Compound; Space group; Case; Method; Computed energy gap [eV]
Sr2PAt; R-3m; -; WC; 1.56
Be2Cd2ZnHgS6; Cm; -; r²SCAN+SOC; 1.76
Sc4Mo2AsTe; Cmmm; -; HISS; 0.00
VCo2Zn; Fm-3m; -; DFT (r2SCAN); 0.00
Co3N; P-6m2; -; v2-sregTM; 0.00
TiFe4S4; I4/m; -; DFT (PBEsol); 0.00
In4S2Te3Se; P1; -2% biaxial strain in the (010) plane; SCAN+rVV10; 1.28
PbAu2ZnGa; P3m1; -; hybrid DFT (HSE06); 0.00